cubic ScCu$_{4}$Al (space group F$\bar{4}$3m), Sc$_{Cu}$[0], 24 atoms/cell by LDA => electronic density of states near the Fermi level (within about 0.4 eV) 0.423 states/eV per atom
A15 V$_{3}$Au, Y$_{Au}$, 1-in-8 replacement by vdW-DF-C09 => electronic density of states near the Fermi level (within about 0.4 eV) 1.377 states/eV per atom
rhombohedral Y$_{8}$GaGe$_{3}$Te$_{4}$ (space group R$\bar{3}$m), Ge$_{Te}$[0] (site 2 of 2), 32 atoms/cell by vdW-DF3-opt2 => electronic density of states near the Fermi level (within about 0.4 eV) 0.533 states/eV per atom
trigonal potassium hexafluororhodate(IV) (K$_{2}$RhF$_{6}$) (space group P$\bar{3}$m1) by OFR2 => electronic density of states near the Fermi level (within about 0.4 eV) 0.529 states/eV per atom, spin polarisation near the Fermi level -61.27 %, highest spin magnetic moment among all atomic sites 0.670 μB
rhombohedral Mn$_{5}$Al$_{8}$ (space group R3m), As$_{Al}$ (next to 9 Al and 3 Mn), 1-in-16 replacement by PBEsol => electronic density of states near the Fermi level (within about 0.4 eV) 0.665 states/eV per atom, spin polarisation near the Fermi level -12.09 %, net spin magnetization integrated over the cell 1.956 μB, highest spin magnetic moment among all atomic sites 0.984 μB
tetragonal ordered Ta$_{0.5}$Nb$_{0.5}$Rh$_{3}$ (space group P4/mmm) by PBEsol => electronic density of states near the Fermi level (within about 0.4 eV) 0.610 states/eV per atom, alloy formation enthalpy from the Pm$\bar{3}$m parent compounds TaRh$_{3}$ and NbRh$_{3}$ 0.675 meV/atom
tetragonal Ba$_{3}$Ge$_{2}$Te$_{6}$ (space group I4/mmm) by PBEsol => electronic density of states near the Fermi level (within about 0.4 eV) 0.276 states/eV per atom
C15 TaV2 (space group Fd-3m) by r2SCAN+rVV10 => electronic density of states near the Fermi level (within about 0.4 eV) 1.363 states/eV per atom
rhombohedral Mg$_{4}$Au$_{3}$Bi (space group R$\bar{3}$m), C$_{i}$[0], 32 atoms/cell by HSEsol => electronic density of states near the Fermi level (within about 0.4 eV) 0.224 states/eV per atom
tetragonal Ba$_{2}$MnZn$_{2}$As$_{2}$O$_{2}$ (space group I4/mmm) by HSE06 => electronic density of states near the Fermi level (within about 0.4 eV) 0.037 states/eV per atom, spin polarisation near the Fermi level 43.64 %, highest spin magnetic moment among all atomic sites 4.244 μB
C49 zirconium disilicide, Fe$_{Si}$ (next to 2 Si and 6 Zr), 1-in-36 replacement by r²SCAN => electronic density of states near the Fermi level (within about 0.4 eV) 0.220 states/eV per atom, spin polarisation near the Fermi level -1.48 %, net spin magnetization integrated over the cell 3.421 μB, highest spin magnetic moment among all atomic sites 2.873 μB
trigonal ordered Zr$_{0.5}$Ti$_{0.5}$N (space group P$\bar{3}$m1) by mBEEF => electronic density of states near the Fermi level (within about 0.4 eV) 0.368 states/eV per atom
rhombohedral palladium monotelluride (PdTe) (space group R$\bar{3}$m) by HSE06 => electronic density of states near the Fermi level (within about 0.4 eV) 0.417 states/eV per atom
tetragonal Sc$_{5}$As$_{4}$S (space group I4/m) by HSE06 => electronic density of states near the Fermi level (within about 0.4 eV) 0.193 states/eV per atom
trigonal Sc$_{6}$RuTe$_{2}$ (space group P31m), Hf$_{Sc}$ (11-fold site), 1-in-18 replacement by r²SCAN => electronic density of states near the Fermi level (within about 0.4 eV) 0.841 states/eV per atom
Ta3WCu4Al4 (space group Cm), Hf substituting for Ta (next to 7 Al, 5 Cu, 1 Ta and 3 W), 1 in 9 by r2SCAN+SOC => electronic density of states near the Fermi level (within about 0.4 eV) 0.429 states/eV per atom
Cd3HgS4 (space group Pm-3m) by HSE06 => electronic density of states near the Fermi level (within about 0.4 eV) 0.073 states/eV per atom
tetragonal MnAu$_{5}$In (space group P4/mmm), Ga$_{In}$, 1-in-4 replacement by HISS => electronic density of states near the Fermi level (within about 0.4 eV) 0.265 states/eV per atom, spin polarisation near the Fermi level -8.64 %, net spin magnetization integrated over the cell 19.37 μB, highest spin magnetic moment among all atomic sites 4.695 μB
tetragonal AgIn$_{4}$ (space group I4/mmm), C$_{i}$[0], 25 atoms/cell by HSE06 (remark: doubtful) => electronic density of states near the Fermi level (within about 0.4 eV) 0.311 states/eV per atom
tetragonal La$_{2}$CuZn$_{4}$Ga$_{3}$ (space group P$\bar{4}$m2), H$_{i}$[0], 30 atoms/cell by HSE06 => electronic density of states near the Fermi level (within about 0.4 eV) 0.317 states/eV per atom
ScHf3Te8 (space group C2/m) by MS-PBEl => electronic density of states near the Fermi level (within about 0.4 eV) 0.261 states/eV per atom
tetragonal BaAg$_{2}$InSe$_{4}$ (space group I$\bar{4}$2m) by optB88-vdW (remark: doubtful: the average over energy may be far from the value at the Fermi level itself, and can even change the other way) => electronic density of states near the Fermi level (within about 0.4 eV) 0.287 states/eV per atom
tetragonal ZrTi$_{3}$Cu$_{2}$Au$_{6}$ (space group I4mm) by r²SCAN => electronic density of states near the Fermi level (within about 0.4 eV) 0.457 states/eV per atom, spin polarisation near the Fermi level 37.82 %, highest spin magnetic moment among all atomic sites 0.668 μB, alloy formation enthalpy from the P4mm parent compounds Zr$_{2}$CuAu$_{3}$ and Ti$_{2}$CuAu$_{3}$ 3.688 meV/atom
monoclinic Ga$_{4}$AlN$_{2}$AsP$_{2}$ (space group Pm) by HSE06 => electronic density of states near the Fermi level (within about 0.4 eV) 0.041 states/eV per atom